Computed values

When monoclinic FeO₄S [C2/c] is calculated with DFT-HSE06, the calculated E_gap is 4.10 eV.